{"formula": "amorphous SiO2 with 1.4 free OH per nm²", "case": "etch step (*O)3Si(OH) + H2O(g) → (*O)2Si(OH)2 + *OH (H2O breaking the Si-O back bond, with a neighbouring group of the surface as the proton's relay), at the Si that starts bonded to O at 1.62, O at 1.63, O at 1.65 and O at 1.66 Å, whose 1.63 Å bond breaks, 1.45 nm² cell", "xc": "r2SCAN+rVV10", "remark": "one patch of a glass that a learned potential made; one site of one small amorphous model; other bonds change too; the surface is metastable, as it has a lower form", "change Δp in the outward component of the cell's electric dipole moment from the starting surface to the final state with products adsorbed [e Å]": 0.33}